Computed values

1. Sn4Mg2NaKO10F2 (C2/m): DFT-HSE06 theoretical band-gap energy 3.70 eV
2. Zn2Hg2MgSe5 (I-4m2): DFT-HSE06 theoretical band-gap energy 1.39 eV
3. BiNa7O6 (R3): evGW0@r2SCAN theoretical band-gap energy 3.52 eV
4. HfTa2Nb2 (P-1): DFT-PBEsol theoretical band-gap energy 0.00 eV
5. Zn2SiO4 (P-3m1): DD-r2SCANH theoretical band-gap energy 5.95 eV [expt.: Zn2SiO4 (willemite, R-3): band gap = 5.4 eV]
6. CdAuCuGeS3Te (P1): DFT-HSE06 theoretical band-gap energy 1.08 eV
7. Mo3C2P (R32): DFT-PBEsol theoretical band-gap energy 0.00 eV
8. Cu3PS4 (I-42m): GW (G0W0@PBEsol) theoretical band-gap energy 1.66 eV
9. Ga3AlIn2Sb6 (P1): SOGGA11 theoretical band-gap energy 0.37 eV
10. SrSi2-type BaSi2, under uniaxial strain of +1% in the [001] direction: vdW-DF3-opt2 theoretical band-gap energy 0.00 eV [expt.: unstrained BaSi2 (orthorhombic, BaSi2 type, Pnma): band gap = 1.3 eV (300 K, indirect; one of two listed values)]
11. Au2Cs4PAs (Amm2): HISS theoretical band-gap energy 1.53 eV
12. RuNbTa2 (P4/mmm), -2.25% (100) biaxial strain, out-of-plane dimension fixed: DFT-HSE06 theoretical band-gap energy 0.00 eV
13. Tl4PI (R-3m), lattice parameters set to Cs4PI values: TASK theoretical band-gap energy 1.03 eV
14. B2PAs (I-42d), -0.8% biaxial strain in the (100) plane: PBE0-1/3 theoretical band-gap energy 2.91 eV
15. SnB2TiO6 (R-3): DFT-HSE06 theoretical band-gap energy 3.17 eV
16. PdCaN (P4_2/mmc): DFT-HSE06 theoretical band-gap energy 0.00 eV
17. CaGeS2 (Pm): DFT-HSE06 theoretical band-gap energy 0.97 eV
18. AlGa4PAs4 (R3m), biaxially strained by -0.75% in the (0001) plane: DFT-HSE06 theoretical band-gap energy 1.65 eV
19. MoRh2Cu (Pmmm): HISS theoretical band-gap energy 0.00 eV
20. ScBa2O3 (Immm), +1.5% [001] uniaxial strain, lateral dimensions fixed: DFT-HSE06 theoretical band-gap energy 0.00 eV
21. AlB2P3 (P3m1): DFT-HSE06 theoretical band-gap energy 0.82 eV
22. InAuMg2 (Fm-3m): HSEsol+SOC theoretical band-gap energy 0.00 eV
23. Ta3Co5 (Cmmm): DFT-HSE06 theoretical band-gap energy 0.00 eV
24. wurtzite-kesterite ZnCu2SiS4, biaxially strained by +1.2% in the (100) plane: DFT-HSE06 theoretical band-gap energy 2.98 eV [expt.: unstrained ZnCu2SiS4 (α, orthorhombic): band gap = 3.25 eV]